Computed values

* In0.5Sc1.5O3 (Ia-3, #206), substitutionally disordered alloy: HSE06 computed electronic band gap Eg with SOC included 5.09 eV
* K2SeBr6(100) surface (P4/mnc, #128), terminated by half a plane of Br over half a plane of Br and K2SeBr2, from the bulk band edges: r²SCAN+rVV10 ionization potential 6.84 eV
* α-quartz GeO2, La hopping between interstitial positions, q=+3: r2SCAN E_mig along [0 0 1] 0.46 eV, upper bound to the energy barrier for migration in three dimensions 1.77 eV
* eta-carbide-type Ti4Ir2O(111) surface, terminated by Ti3O over Ir and, on the other side, terminated by Ir over 3 Ti: r2SCAN average surface formation energy 2.30 J/m^2, mean direction-averaged surface stress (tensile positive) 2.5 N/m
* RbYS2 (R-3m, #166), Y-on-Rb antisite defect: r²SCAN+rVV10 with HSE06 band edges (remark: further charges may be stable) (2+/1+) thermodynamic transition level above the valence band edge 2.59 eV, (2+/1+) thermodynamic transition level below the conduction band edge 0.67 eV
* Rb4Zr6CCl18(110) surface (C2/m, #12), terminated by Rb over Cl and Cl: r²SCAN+rVV10 surface relaxation Δz of the outer Rb atoms (relative to the slab center, outward positive) -1.09 Å
* ordered CdTe0.25Se0.75(110) surface (P-43m, #215), terminated by Cd2TeSe over Cd2Se2, from the bulk band edges: HSE06 electron affinity χ 4.74 eV
* alpha-Al2O3, aluminum–oxygen divacancy: HSE06 (remark: v_Al–v_O(+3) can rearrange into a lower defect; the host may rearrange around v_Al–v_O(+3)) total magnetic moment in charge state +3 2 μ_B
* Ta6S(010) surface (P-1, #2), terminated by Ta over Ta and S: r2SCAN surface relaxation Δz of the outer Ta atoms (relative to the slab center, outward positive) -0.26 Å
* ZrS2 (R-3m, #166), substitutional P impurity at the S site, 6c site (0, 0, 0.38), most favorable growth conditions for this defect: r²SCAN+rVV10 with HSE06 band edges formation energy with the Fermi level at midgap 1.82 eV
* CuBeGaSe3 (Cm), Ga on Cu's site: HSE06 (remark: further charges may be stable) (2+/1+) thermodynamic transition level above the valence band edge 1.04 eV, (2+/1+) thermodynamic transition level below the conduction band edge 0.76 eV, (1+/0) thermodynamic transition level above the valence band edge 1.05 eV, (1+/0) thermodynamic transition level below the conduction band edge 0.74 eV
* PtO2N2 (R-3m, #166), H at an interstitial site: r²SCAN+rVV10 with HSE06 band edges number of unpaired electrons per defect of charge +1 0.00, number of unpaired electrons per defect of charge 0 1, number of unpaired electrons per defect of charge -1 0.00
* Zn2Si2As3P (C2), Si vacancy, in the growth that favours it most: r²SCAN with HSE06 band edges defect formation energy at the valence band maximum (q = +2) 1.46 eV, defect formation energy at the valence band maximum (q = +1) 1.70 eV, defect formation energy at the valence band maximum (q = 0) 2.18 eV, defect formation energy at the valence band maximum (q = -1) 3.67 eV, defect formation energy at the valence band maximum (q = -2) 4.67 eV, defect formation energy at the valence band maximum (q = -3) 5.97 eV
* ordered Mg0.75Cd0.25Te (P-43m, #215), cadmium–magnesium anti-site defect pair, charge: 0: r²SCAN+rVV10 swap energy ΔE_swap for two nearby atoms 0.00 eV
* Mg2Ga2Se5(0001) surface (P-3m1, #164), terminated by Se over Ga, from the bulk band edges: r²SCAN+rVV10 ionization potential 5.30 eV
* Co2Si (Pnma), (001) surface, ending in Co over Si: r2SCAN surface relaxation Δz of the outer Co atoms (relative to the slab center, outward positive) -0.12 Å
* cubic GaAs, pair made of a substitutional Cu impurity at the Ga site and an As monovacancy: HSE06 (1+/1-) thermodynamic transition level above the valence band edge 0.52 eV, (1+/1-) thermodynamic transition level below the conduction band edge 0.83 eV
* CsCrP2O7(110) surface (P2_1/c, #14), terminated by O over CsO and Cs, from the bulk band edges: r²SCAN+U electron affinity χ 2.64 eV
* CrRhSnO6(100) surface (P4_2nm, #102), terminated by 3 O over CrRhSn: r2SCAN surface energy per unit area 1.41 J/m^2
* half-Heusler HfPdSn(100) surface (F-43m, #216), terminated by Pd over HfSn, from the bulk band edges: r2SCAN ionization potential 4.25 eV
* YB(101) surface (Pnma, #62), terminated by 2 Y over Y: r2SCAN surface energy per unit area 1.15 J/m^2
* Si-I, pair made of substitutional C and Cu at an interstitial site: HSE06 (remark: the host may rearrange around C_Si–Cu_i(-1)) E_bind (EF at the CBM, > 0 is attractive) 0.23 eV
* Bi2Al4O9(021) surface (Pbam, #55), terminated by O over AlO, from the bulk band edges: HSE06 ionization potential 7.02 eV
* Ag2BeGeS4 (I-4), S on Ge's site, in the growth that favours it most: r²SCAN with HSE06 band edges defect formation energy at the valence band maximum (q = +2) 1.48 eV, defect formation energy at the valence band maximum (q = +1) 1.65 eV, defect formation energy at the valence band maximum (q = 0) 2.61 eV, defect formation energy at the valence band maximum (q = -1) 3.92 eV, defect formation energy at the valence band maximum (q = -2) 5.82 eV
* rutile TiO2 (P4_2/mnm, #136), pair made of a substitutional Al impurity at the Ti site and a substitutional Ga impurity at the Ti site: HSE06 (remark: sensitive to the host's soft mode) metastable (0/1-) thermodynamic transition level above the valence band edge 0.67 eV, metastable (0/1-) thermodynamic transition level below the conduction band edge 2.71 eV, metastable (1-/2-) thermodynamic transition level above the valence band edge 0.31 eV, metastable (1-/2-) thermodynamic transition level below the conduction band edge 3.07 eV
* CaZnSi(0001) surface (P6_3/mmc, #194), terminated by half a plane of Ca over ZnSi: r2SCAN workfunction 1.55 eV
* GaAlSb2 (R3m), Sb on Ga's site: r²SCAN+rVV10 with HSE06 band edges (remark: further charges may be stable) zero-phonon line (ZPL) for electron capture at q = +2 0.64 eV, lattice relaxation energy for electron capture by the +2 charge state 0.12 eV, mean phonon energy of the q → q − 1 electron-capture transition with q = +2 20 meV, lower bound on the Huang–Rhys factor S for electron capture in charge state +2 6.2, classical electron capture barrier for charge state +2 0.53 eV, peak emission energy Eem for electron capture at charge +2 (if radiative) 0.51 eV
* HgInAsSe(0001) surface (R3m, #160), terminated by As over In: r²SCAN+rVV10 workfunction 5.79 eV
* Sr2Sb2O7 (Imma), Sr migration by the vacancy mechanism, charge: 2, path: the easiest: r²SCAN on a learned potential's paths barrier height for migration 1.73 eV
* CdSnAsP (I2_12_12_1, #24), Cd monovacancy, growth conditions giving the lowest defect formation energy: r²SCAN+rVV10 with HSE06 band edges (remark: further charges may be stable) formation energy with the Fermi level at midgap 2.03 eV
* InGaN2 (Pmc21), neutral In vacancy, In-rich: r2SCAN ΔEf 6.14 eV
* τ-Co23B6(111) surface, terminated by 3 Co over 3 Co and 3 B: r2SCAN μ_loc (topmost Co atoms) 1.78 μ_B